Calculated properties

Cd3Se2Te (Cc) | HISS | calculated lowest direct band-gap energy E_dir: 1.795 eV
Pb3S2Se (P21/m) | WC | calculated lowest direct band-gap energy E_dir: 0.338 eV
Cd3HgS2Te2 (P3m1), (11-20) surface, 4.4 Å film | HSE06 | calculated lowest direct band-gap energy E_dir: 2.922 eV
Sr₂Sb₂Te (I4/mmm, No. 139), (101) slab, 4.2 Å film | HSE06 | calculated lowest direct band-gap energy E_dir: 0.938 eV
ordered Hg₀.₂₅Zn₀.₇₅S₀.₂₅Te₀.₇₅ (P3m1, No. 156), (11-20) slab, 8.5 Å film | PBEsol | calculated lowest direct band-gap energy E_dir: 1.452 eV
ordered Ga₀.₄Al₀.₆As₀.₂Sb₀.₈ (Cm, No. 8), (010) slab, 6.4 Å film | HSE06 | calculated lowest direct band-gap energy E_dir: 0.852 eV
HgGeS (P3m1, No. 156), (11-20) slab, 5.3 Å film | LDA | calculated lowest direct band-gap energy E_dir: 1.119 eV
BiScTe3 (R3m), sheet, 2 layers | LDA+SOC (remark: doubtful: the gap is so narrow that the bands may be crossed or inverted) | calculated lowest direct band-gap energy E_dir: 0.057 eV